DFT results

Formula & Symmetry & Case & Method & Remark & Result & experiment \\
\hline
Sn3InNi3 & Cm, #8 & keeping the Ni3PdSn3 lattice & optPBE-vdW & - & density of states within about 0.2 eV of the Fermi energy 0.422 states/eV per atom & - \\
Ta4Mo3Ir & Pmmm & +1.6% biaxial strain in the (001) plane & r2SCAN & - & density of states within about 0.2 eV of the Fermi energy 0.551 states/eV per atom; ΔE vs. the undeformed cell 9.646 meV per atom; mean in-plane stress (negative in compression) 5.565 GPa & - \\
AlCuPd2 & P4/mmm, #123 & - & PBEsol & - & density of states within about 0.2 eV of the Fermi energy 0.181 states/eV per atom; avg. Fermi velocity vF 6.879 10⁵ m/s & - \\
Hf3S2Te4 & P3m1, #156 & - & r²SCAN+rVV10 & - & density of states within about 0.2 eV of the Fermi energy 0.140 states/eV per atom & - \\
In5RhSc & P4/mmm, #123 & uniaxial strain ∥ [100]: +1%, transverse dimensions constant & v2-sregTM & - & density of states within about 0.2 eV of the Fermi energy 0.331 states/eV per atom & - \\
AuZr4AsO2 & P-6m2, #187 & - & PBEsol & - & density of states within about 0.2 eV of the Fermi energy 0.412 states/eV per atom & - \\
Mn3Si & Fm-3m & +1% biaxial strain in the (001) plane & MS-PBEl & - & density of states within about 0.2 eV of the Fermi energy 0.468 states/eV per atom; avg. Fermi velocity vF 2.748 10⁵ m/s; spin polarization near the Fermi level -89.58 %; largest atomic spin magnetic moment 1.398 Bohr magnetons & unstrained Mn3Si (DO3, Fm-3m): ordered moment 1.72 μB (for Mn, B site) \\
Ni2Co2Fe3Mn3 & P4mm, #99 & (001)-plane biaxial strain: -2.25% & SOGGA & doubtful & density of states within about 0.2 eV of the Fermi energy 1.370 states/eV per atom; spin polarization near the Fermi level 10.41 %; largest atomic spin magnetic moment 2.173 Bohr magnetons & - \\
Sn3Pd2Ni2 & Amm2, #38 & - & PBEsol & - & density of states within about 0.2 eV of the Fermi energy 0.501 states/eV per atom; modulus of rigidity (Hill average) 30.16 GPa; aggregate Young's modulus Y (VRH) 83.05 GPa; ν_VRH 0.377; aggregate compressional wave velocity VP 4.035 km/s; polycrystalline transverse sound velocity 1.794 km/s & - \\
Al4Co2NbTa & P-4m2, #115 & - & HSE06 & - & density of states within about 0.2 eV of the Fermi energy 0.249 states/eV per atom & - \\
HfRhCoGa & F-43m & - & r2SCAN & - & density of states within about 0.2 eV of the Fermi energy 0.281 states/eV per atom; avg. Fermi velocity vF 5.019 10⁵ m/s; spin polarization near the Fermi level 90.23 %; largest atomic spin magnetic moment 1.184 Bohr magnetons & - \\
Ag7Co3 & C2/m, #12 & keeping the Co3Pt7 lattice & PBEsol & - & density of states within about 0.2 eV of the Fermi energy 1.071 states/eV per atom; spin polarization near the Fermi level -72.30 %; largest atomic spin magnetic moment 1.663 Bohr magnetons & - \\
GaInHf4 & Cmmm, #65 & +2.4% uniaxial deformation along [010] & WC & - & density of states within about 0.2 eV of the Fermi energy 0.429 states/eV per atom & - \\
Hf2Co6C & Fm-3m & - & LDA & - & density of states within about 0.2 eV of the Fermi energy 0.795 states/eV per atom; spin polarization near the Fermi level -6.49 %; largest atomic spin magnetic moment 0.244 Bohr magnetons & - \\
Ni3IrPt4 & I4/mmm & - & PBEsol & - & density of states within about 0.2 eV of the Fermi energy 1.526 states/eV per atom; spin polarization near the Fermi level -42.65 %; largest atomic spin magnetic moment 0.802 Bohr magnetons & - \\
B20 AlPt & - & - & vdW-DF3-opt1 & - & density of states within about 0.2 eV of the Fermi energy 0.213 states/eV per atom & - \\
SnCuNiPd & Pmmm, #47 & shear strain of +3.6% between the [001] and [010] directions & r2SCAN & - & density of states within about 0.2 eV of the Fermi energy 0.412 states/eV per atom; avg. Fermi velocity vF 6.205 10⁵ m/s; ΔE vs. the undeformed cell 3.238 meV per atom; τ 2.165 GPa & - \\
Al2Co2RhIrTi2 & P-4m2, #115 & - & PBEsol+SOC & - & density of states within about 0.2 eV of the Fermi energy 0.501 states/eV per atom; largest atomic spin magnetic moment 0.892 Bohr magnetons; largest orbital moment magnitude on any atom 0.020 Bohr magnetons & - \\
AgNiSc2 & P4/mmm, #123 & - & r2SCAN & - & density of states within about 0.2 eV of the Fermi energy 0.673 states/eV per atom; avg. Fermi velocity vF 5.303 10⁵ m/s & - \\
Rh3IrZr2 & R-3m, #166 & - & vdW-DF-C09 & - & density of states within about 0.2 eV of the Fermi energy 1.041 states/eV per atom & - \\
PtSn2Te6 & P-3m1, #164 & - & SOGGA & - & density of states within about 0.2 eV of the Fermi energy 0.406 states/eV per atom & - \\
TaNbW2 & Pmmm & +1.5% biaxial strain in the (001) plane & PBEsol & - & density of states within about 0.2 eV of the Fermi energy 0.688 states/eV per atom; avg. Fermi velocity vF 6.741 10⁵ m/s; ΔE vs. the undeformed cell 6.530 meV per atom; mean in-plane stress (negative in compression) 4.455 GPa & - \\
rock-salt CoO & Fm-3m & - & SOGGA & not the ground state & density of states within about 0.2 eV of the Fermi energy 1.968 states/eV per atom; avg. Fermi velocity vF 1.344 10⁵ m/s; spin polarization near the Fermi level -69.79 %; largest atomic spin magnetic moment 2.385 Bohr magnetons & ordered moment 3.8 μB (for Co, bulk) \\
CuCoTi4 & P4/mmm, #123 & (110)-plane biaxial strain: +1% & SCAN+rVV10 & - & density of states within about 0.2 eV of the Fermi energy 0.599 states/eV per atom; spin polarization near the Fermi level 0.30 %; largest atomic spin magnetic moment 1.154 Bohr magnetons & - \\